When SnS (Pnma) is measured, the ionisation energy is 4.71 eV (single crystal, 300 K, XPS).
Task: estimate the DFT (r2SCAN) result for the (010) surface of α-SnS (Pnma) (6.0 Å film).
Answer: ionisation energy 5.32 eV

Task: estimate the DFT-PBE result for SnSi7 (R3m).
Answer: unit-cell parameter a 3.965 Å and c lattice constant 39.03 Å

Task: estimate the MS2 result for monoclinic In2AlGaSb4 (Pm) (remark: doubtful: it includes the strain energy of another functional's geometry).
Answer: enthalpy of mixing ΔH_mix from the Pmn21 end members InGaSb2 and InAlSb2 0.817 meV atom⁻¹

Task: estimate the optB86b-vdW result for trigonal CaGaGeH(11-20) surface (P3m1) (6.2 Å thick film).
Answer: CBM depth below vacuum 3.89 eV

Task: estimate the r2SCAN+rVV10 result for a Pt_Ag center in fcc Ag (1 in every 27 substituted) (remark: doubtful).
Answer: D(E) averaged from about 0.4 eV below to about 0.4 eV above EF 0.235 states/eV per atom

Q: What does MACE-MPA-0 (machine-learned potential) give for trigonal CrMoCN (P3m1)?
A: The compression modulus is 347 GPa.

Q: What does rigid-ion Morse (force field) give for monoclinic Mg2SiGeO6 (Cm)?
A: The isotropic shear modulus μ (Hill approximation) is 71.17 GPa, the E_VRH is 181.2 GPa, the maximum zone-centre vibrational frequency of the computational cell is 917.2 cm-1, the enthalpy of mixing ΔH_mix from the C2/m end members MgSiO3 and MgGeO3 is 11.23 meV atom⁻¹, the Poisson's ratio νH in the Hill approximation is 0.273 and the speed of sound (longitudinal, polycrystalline) is 7.726 km/s.

Q: What does revPBE give for a sheet of Ga6TeSe5 (remark: doubtful: it includes the strain energy of another functional's geometry)?
A: The alloy formation energy referenced to the corresponding GaTe and GaSe sheets is 5.739 meV atom⁻¹.

In the lab, the (110) surface of InAs (F-43m) shows an electron affinity of 4.9 eV (single crystal, (110) face, photoelectric threshold minus gap).
Q: What does hybrid DFT (HSE06) give for zinc-blende InAs(110) surface (F-43m) (8.6 Å thick film)?
A: The CBM depth below vacuum is 3.76 eV.

Task: estimate the DFT-PBEsol result for GaScAl2B2N6 (Cm).
Answer: me* 0.92 m0

Task: estimate the DFT-PBE result for rhombohedral NiAl(11-20) surface (R-3m) (6.8 Å thick film).
Answer: D(E) averaged from about 0.2 eV below to about 0.2 eV above EF 0.694 states/eV per atom

Task: estimate the DFT-PBE result for rhombohedral CoAgAs4 (R-3m).
Answer: D(E) averaged from about 0.2 eV below to about 0.2 eV above EF 0.448 states/eV per atom

Task: estimate the HSE06@PBE result for the (10-10) surface of 2H-SiC (P63mc) (13.3 Å film, hydrogen-capped).
Answer: CBM depth below vacuum 1.96 eV

Task: estimate the SevenNet-0 (machine-learned potential) result for monoclinic SiGe2N4 (P21/m).
Answer: volume 11.9 A^3/atom

Q: What does DFT-PBE give for a V_P[0] center (next to 3 Mo and 3 W) in monoclinic TaWMo2P4 (Cm) (24-atom supercell)?
A: The D(E) averaged from about 0.4 eV below to about 0.4 eV above EF is 0.550 states/eV per atom.

Task: estimate the BLYP result for O3-type NaCrS2(11-20) surface (R-3m) (5.3 Å thick film).
Answer: magnetic moment per atom 0.55 Bohr magnetons per atom